First-principles data

GaHfSe3 (R-3, rhombohedral) / r²SCAN+rVV10 / formation energy: -1.1 eV/atom
Cs2InRhTe2Se2 (P2/m, monoclinic) / r²SCAN+rVV10 / formation energy: -0.9 eV/atom
Sc2Hf3N6 (C2/m, monoclinic) / r²SCAN / formation energy: -2.0 eV/atom
Th3ReC4 (Pmmm, orthorhombic) / r²SCAN+rVV10 / formation energy: -0.3 eV/atom